compound; theory; remark; activation barrier from the adsorbed reactant [eV]
the reaction CHNH2* → CHNH* + H* on Al/Ru-terminated RuAl(110); rev-vdW-DF2; this method missed its lab check; 0.93